Q: What does HSE06 ΔSCF give for an N atom (bonded to 1 H at 1.02 Å and 2 Si at 1.75 to 1.89 Å; 3.5 Å from the defect's centre; 1.9 Å into the amorphous Si3N4 from the interface at the N face (000-1) of GaN) at an N vacancy (charge -1; 5.3 Å into the amorphous Si3N4 from the interface at the N face (000-1) of GaN) in a stack of Si₃N₄ on polar GaN surfaces (remark: atoms' shifts narrowly missed their lab check; one small model of the interface)?
A: The N 1s CLS vs. the same atom with the defect absent is -0.73 eV.

Task: estimate the r2SCAN ΔSCF on r2SCAN+rVV10 geometries result for an N atom (bonded to H and 2 Si, and to Ga of the surface) of intact adsorbed SiMe3(NHSiMe3) on pristine GaAs(110) (coverage 0.74 per nm²) (remark: not checked against measurements).
Answer: N 1s core-level shift relative to N bonded to H and 2 Si in gas-phase SiMe3(NHSiMe3) 0.58 eV, initial-state part of the N 1s shift (relative to N bonded to H and 2 Si in gaseous SiMe3(NHSiMe3)) 2.66 eV and final-state (screening) part of the N 1s shift (relative to N bonded to H and 2 Si in gaseous SiMe3(NHSiMe3)) -2.08 eV

Q: What does RPBE ΔSCF on r2SCAN+rVV10 geometries give for an N atom (bonded to H, C and Si, and to Si of the surface) of intact adsorbed SiH2(NHtBu)2 on bare (001) surface of C54-TiSi₂ (coverage 0.64 per nm²) (remark: not checked against measurements; the thin slab distorts; the surface is metastable, as it has a lower form; at best metastable, as a reacted form is lower)?
A: The core-level N 1s binding-energy shift (relative to N bonded to H, C and Si in gaseous SiH2(NHtBu)2, after adding the adsorbate-free surface's work function) is -0.73 eV.

Q: What does PBEsol ΔSCF on r2SCAN+rVV10 geometries give for an N atom (in a molecule with no bond to the surface; bonded to 2 C and Ta; N-C 1.44 to 1.45 Å, N-Ta 2.03 Å; one of 4 alike) of intact adsorbed Ta(NMe2)5 on hydroxylated α-Al₂O₃ (0001) facet with bridge-bonded OH at a surface concentration of 15.3/nm² (coverage 0.73 per nm²) (remark: not checked against measurements)?
A: The N 1s core-level shift referenced to N with 2 C neighbours and one Ta neighbour in Ta(NMe2)5 vapour, averaged over 4 such atoms is -0.80 eV.

Q: What does r2SCAN ΔSCF on r2SCAN+rVV10 geometries give for an N atom (bonded to H and 2 C, and to Hf of the surface) of intact adsorbed HNMe2 on hydroxylated (001) face of monoclinic-phase HfO₂ bearing 7.6 bridging OH groups per square nanometer (coverage 0.95 per nm²) (remark: not checked against measurements)?
A: The ΔE_B(N 1s) vs. gas-phase HNMe2 N bonded to H and 2 C is 0.05 eV, the initial-state part of the N 1s shift (relative to N bonded to H and 2 C in gaseous HNMe2) is 1.68 eV and the final-state (screening) part of the N 1s shift (relative to N bonded to H and 2 C in gaseous HNMe2) is -1.63 eV.

Q: What does r2SCAN ΔSCF on r2SCAN+rVV10 geometries give for an N atom (in a molecule with no bond to the surface; bonded to 2 H and N; accepting an H bond from O; one of 2 alike) of intact adsorbed N2H4 on Si(100)-(2×1), with one OH and one H on each dimer, and every OH on the same side of the row (coverage 0.85 per nm²) (remark: not checked against measurements; the surface is metastable, as it has a lower form)?
A: The ΔBE(N 1s) vs. N bonded to 2 H and N in N₂H₄(g) is -0.35 eV, the N 1s BE shift due to initial-state effects (ref. N bound to 2 H and N in N₂H₄ vapour) is 1.59 eV and the N 1s final-state shift vs. N with 2 H and one N as nearest neighbors in N₂H₄ vapor is -1.94 eV.

Q: What does PBEsol ΔSCF on r2SCAN+rVV10 geometries give for an N atom (bonded to 3 H, and to Al of the surface; donating 3 H bonds to F) of intact adsorbed NH3 on AlN(0001), with three F for every four top Al atoms (coverage 1.00 per nm²) (remark: not checked against measurements; the slab has an unscreened polarization field; a bond of the surface opens)?
A: The nitrogen 1s core-electron binding energy shift (ΔCEBE) from N bonded to 3 H in gaseous NH₃ is 0.84 eV.

Q: What does HSE06 ΔSCF on r2SCAN geometries give for a complex of a La-for-Zr substitution and a N-for-O substitution in monoclinic zirconium(IV) oxide [P2₁/c] (charge 0, on the O site with 4 Zr at 2.15 to 2.27 Å, atom: N with 1 O at 1.52 Å, 3 Zr at 2.11 to 2.38 Å and 1 La at 2.48 Å, part of the defect) (remark: such values missed their lab check)?
A: The N 1s binding energy minus that of nitrogen substituting for oxygen in charge state -1 is 3.02 eV.

Q: What does r2SCAN ΔSCF on r2SCAN+rVV10 geometries give for an N atom (in C6H16HfN2O; bonded to 2 C and Hf; N-C 1.45 Å, N-Hf 2.05 Å) of the adsorbed product of the step O-Hf(NEtMe)3* + O → O-HfO(NEtMe)2* + NEtMe (earlier: Hf(NEtMe)4 binds at O-H and loses NEtMe as HNEtMe) on α-cristobalite SiO2(101) with 4.9 single silanols per nm² (coverage 0.61 per nm²) (remark: not checked against measurements; the product may have lower forms)?
A: The N 1s core-level shift relative to N bonded to 2 C and one Hf in gas-phase Hf(NEtMe)4 is 0.79 eV, the N 1s binding energy shift excluding final-state screening, with respect to N bonded to 2 C and Hf in gas-phase TEMAHf is 1.94 eV and the screening contribution to the N 1s binding energy shift with respect to N bound to 2 C and Hf in gaseous TEMAH is -1.15 eV.

Q: What does HSE06 ΔSCF on r2SCAN+rVV10 geometries give for an N atom (bonded to 2 C and Si) of intact adsorbed SiH3(NiPr2) on clean anatase TiO₂(101) (coverage 0.86 per nm²) (remark: not checked against measurements)?
A: The N 1s core-level shift with respect to gaseous SiH₃(NiPr₂) (its N bound to 2 C and Si) is -0.11 eV.

Q: What does RPBE ΔSCF on r2SCAN+rVV10 geometries give for an N atom (in C8H24N4Ta; bonded to 2 C and Ta; one of 2 alike) of reacted Ta(NMe2)5 (split into C8H24N4Ta (on Mo) and C2H6N (on Mo)) on pristine molybdenum (110) substrate (coverage 0.89 per nm²) (remark: not checked against measurements; other products may be lower; the hole is probably overscreened in this small cell; a charge-transfer final state, so the main line may lie higher)?
A: The core-level N 1s binding-energy shift (relative to N bonded to 2 C and Ta in gaseous Ta(NMe2)5, a mean over 5 such atoms, after adding the adsorbate-free surface's work function) is -0.32 eV.

Task: estimate the RPBE ΔSCF on r2SCAN+rVV10 geometries result for an N atom (in C11H24HfN3, which has no bond to the surface; bonded to H, 2 C and Hf; donating 2 H bonds to O) of reacted HfCp(NMe2)3 (turned into C11H24HfN3 (with H from the slab, with no bond to the surface)) on (111) surface of TiN with a full oxygen overlayer where the next nitrogen layer would lie and hydrogen on every third oxygen atom (coverage 0.62 per nm²) (remark: not checked against measurements; an idealized termination; other products may be lower; the hole is probably overscreened in this small cell; a charge-transfer final state, so the main line may lie higher).
Answer: core-level N 1s binding-energy shift (relative to N bonded to 2 C and Hf in gaseous HfCp(NMe2)3, a mean over 3 such atoms, after adding the adsorbate-free surface's work function) 2.02 eV

Task: estimate the RPBE ΔSCF on r2SCAN+rVV10 geometries result for an N atom (bonded to 2 C and Zr; N-C 1.45 Å, N-Zr 2.06 Å) of intact adsorbed Zr(NEtMe)4 on pristine copper (111) substrate (coverage 0.67 per nm²) (remark: not checked against measurements).
Answer: core-level N 1s binding-energy shift (relative to N bonded to 2 C and Zr in gaseous Zr(NEtMe)4, after adding the adsorbate-free surface's work function) -0.09 eV

Task: estimate the PBEsol ΔSCF on r2SCAN+rVV10 geometries result for an N atom (in C6H18N3Zr; bonded to 2 C and Zr; one of 2 alike) of the adsorbed product of the step Zr(NMe2)4 → Zr(NMe2)3* + NMe2* on adsorbate-free Ge(100) with buckled Ge-Ge dimers in a p(2×2) arrangement (coverage 0.78 per nm²) (remark: not checked against measurements; the product may have lower forms).
Answer: core-level shift (CLS) of N 1s relative to N with 2 C and one Zr as bonded neighbours in the isolated Zr(NMe2)4 molecule 0.22 eV

Q: What does RPBE ΔSCF on r2SCAN+rVV10 geometries give for an N atom (bonded to 2 C and Hf) of intact adsorbed HfCp(NMe2)3 on clean NiSi(010) (Pnma setting, b the shortest axis) (coverage 0.44 per nm²) (remark: not checked against measurements; the thin slab distorts; the surface is metastable, as it has a lower form)?
A: The core-level N 1s binding-energy shift (relative to N bonded to 2 C and Hf in gaseous HfCp(NMe2)3, a mean over 3 such atoms, after adding the adsorbate-free surface's work function) is -0.13 eV.

Q: What does r2SCAN ΔSCF on r2SCAN+rVV10 geometries give for an N atom (bonded to 2 C and Zr, and to Al of the surface) of intact adsorbed ZrCp(NMe2)3 on pristine RuAl(110) (coverage 1.00 per nm²) (remark: not checked against measurements)?
A: The core-level N 1s binding-energy shift (relative to N bonded to 2 C and Zr in gaseous ZrCp(NMe2)3, a mean over 3 such atoms, after adding the adsorbate-free surface's work function) is 0.37 eV, the initial-state part of the N 1s shift (relative to N bonded to 2 C and Zr in gaseous ZrCp(NMe2)3, a mean over 3 such atoms, after adding the adsorbate-free surface's work function) is 2.43 eV and the final-state (screening) part of the N 1s shift (relative to N bonded to 2 C and Zr in gaseous ZrCp(NMe2)3, a mean over 3 such atoms, after adding the adsorbate-free surface's work function) is -2.06 eV.

Task: estimate the r2SCAN ΔSCF on HSE06 geometries result for an N atom (bonded to 1 Si at 1.68 Å and 3 Ga at 2.05 to 2.07 Å; bonded to the added Si; 1.4 Å into the GaN from the interface at the Ga face (0001) of GaN) at a Ga dangling bond (backed by three N) with Si in place of the Ga (charge +2; 1.3 Å into the GaN from the interface at the Ga face (0001) of GaN) in a stack of SiO2 on the polar faces of GaN (remark: atoms' shifts narrowly missed their lab check; one small model of the interface).
Answer: N 1s XPS peak shift towards higher binding energy from the mean peak position inside defect-free GaN 1.46 eV

Q: What does r2SCAN ΔSCF on r2SCAN+rVV10 geometries give for an N atom (in Cl3H3N2W; bonded to 2 H and N; accepting an H bond from N, donating an H bond to Cl) of the adsorbed product of the step N-WCl4* + N2H4 → N-WCl3(NHNH2)* + HCl (earlier: WCl5 binds at N-H and loses Cl as HCl) on β-Si₃N₄ (0001) facet functionalized with NH₂ at 6.0/nm² and NH at 6.0/nm² (coverage 0.67 per nm²) (remark: not checked against measurements; the product may have lower forms)?
A: The ΔBE(N 1s) vs. N bonded to 2 H and N in N₂H₄(g) is -2.67 eV, the N 1s BE shift due to initial-state effects (ref. N bound to 2 H and N in N₂H₄ vapour) is -0.67 eV and the N 1s final-state shift vs. N with 2 H and one N as nearest neighbors in N₂H₄ vapor is -2.00 eV.

Task: estimate the PBEsol ΔSCF on HSE06 geometries result for an N atom (bonded to 4 Ga at 1.91 to 1.97 Å; 2.4 Å from the defect's centre; 4.3 Å into the GaN from the interface at the Ga face (0001) of GaN) at interstitial H (charge -1; 2.9 Å into the GaN from the interface at the Ga face (0001) of GaN) in a stack of fully strained Al₀.₂₅Ga₀.₇₅N epilayer on GaN(0001) (remark: atoms' shifts narrowly missed their lab check; one small model of the interface; the alloy is an ordered stand-in).
Answer: N 1s CLS vs. the same atom with the defect absent -0.75 eV, N 1s ΔBE, initial-state part (with defect minus without, same atom) -0.72 eV and ΔE_B^final(N 1s), screening term only, vs. the same atom without the defect -0.03 eV

Task: estimate the PBEsol ΔSCF on r2SCAN+rVV10 geometries result for an N atom (in C2H6N; bonded to 2 C, and to 3 Ta of the surface) of reacted SiMe2(NMe2)2 (split into C4H12NSi (on Ta) and C2H6N (on Ta)) on bare θ-TaN(0001), ending in Ta (coverage 1.12 per nm²) (remark: not checked against measurements; the surface is metastable, as it has a lower form; other products may be lower).
Answer: E_B(N 1s) + Φ(adsorbate-free surface) − E_B(N 1s, N bonded to 2 C and Si in SiMe2(NMe2)2 gas) 0.97 eV

Task: estimate the HSE06 ΔSCF on r2SCAN+rVV10 geometries result for an N atom (in C4H12NSi; bonded to 2 C and Si) of the adsorbed product of the step Si-H* + SiH2(NEt2)2 → Si-SiH2(NEt2)* + HNEt2 on H/Si₀.₅Ge₀.₅(100)-(2×1) with two H per dimer, one on each atom (coverage 0.82 per nm²) (remark: not checked against measurements; one random arrangement of the alloy; the product may have lower forms).
Answer: N 1s binding energy shift with respect to N bonded to 2 C and Si in vapour-phase SiH2(NEt2)2 -0.83 eV

Q: What does r2SCAN ΔSCF give for Mg on B's site next to Mg on B's site in h-BN [P63/mmc] (at the measured lattice, charge 0, atom: N with 1 B at 1.46 Å, 1 N at 1.57 Å and 2 Mg at 2.03 to 2.08 Å, 1.0 Å from the defect) (remark: such values missed their lab check)?
A: The N 1s core-electron binding energy shift (ΔCEBE) relative to the pristine lattice is 0.00 eV, the initial-state contribution to the N 1s core-level shift relative to the perfect crystal is 0.53 eV and the ΔE_B(N 1s) due to final-state effects (vs. the pristine host) is -0.53 eV.

Q: What does r2SCAN ΔSCF on HSE06 geometries give for an N atom (bonded to 1 Si at 1.87 Å, 1 Al at 1.90 Å and 2 Ga at 1.96 to 1.98 Å; 0.0 Å from the defect's centre; 0.7 Å into the Al0.25Ga0.75N from the interface at the N face (000-1) of Al0.25Ga0.75N) at an N dangling bond (backed by two Ga and one Al) (charge -1; 0.7 Å into the Al0.25Ga0.75N from the interface at the N face (000-1) of Al0.25Ga0.75N) in a stack of Si₃N₄ on polar Al₀.₂₅Ga₀.₇₅N surfaces (remark: atoms' shifts narrowly missed their lab check; one small model of the interface; the defect has rebonded away from its first site)?
A: The N 1s CLS vs. the same atom with the defect absent is -0.88 eV.

Task: estimate the LAK ΔSCF on r2SCAN geometries result for an N atom (bonded to 1 N at 1.40 Å and 4 Ti at 1.99 to 2.13 Å; 2.5 Å from the defect's centre; 0.3 Å into the electrode from the electrode's outer plane) at interstitial O (2.3 Å into the electrode from the electrode's outer plane) in a stack of monoclinic HfO2(010) between TiN(001) electrodes (remark: atoms' shifts narrowly missed their lab check; one small model of the interface; the stack has a lower, rebuilt form; includes a wider rearrangement of the stack; atoms move off their sites).
Answer: N 1s CLS vs. the same atom with the defect absent 0.95 eV